Crystal & Space group & experiment & Method & Result \\
\hline
chalcopyrite zinc silicon arsenide & - & a = 5.59 Å (chalcopyrite), density = 4.7 g/cm³ (chalcopyrite) & r²SCAN & lattice parameter a 5.606 Å; c-axis length 10.93 Å; density 4.706 g/cm³; ⟨d$_{NN}$⟩ 2.387 Å; average distance between As and its 4 nearest neighbours 2.408 Å \\
tetragonal Ag$_5$CaSi & P4/mmm, #123 & - & SevenNet-l3i5 (machine-learned potential) & bulk modulus B$_0$ 58 GPa \\